Computed values

[DFT-r2SCAN] YScSe2 (R-3m): mean Bader basin volume (Y) = 15.9 Å³, mean Bader basin volume (Sc) = 11.8 Å³, mean Bader basin volume (Se) = 30.3 Å³